Simulation summary

HSE06 predicts that the barium strontium titanium oxide BaSr2Ti3O9 in P4/mmm (+3% isotropic strain within the (100) plane) has a calculated lowest direct band-gap energy E_dir of 3.419 eV.
HSE06 gives the magnesium zinc selenide MgZnSe2 in Pmc2_1 a calculated energy gap of 2.9 eV.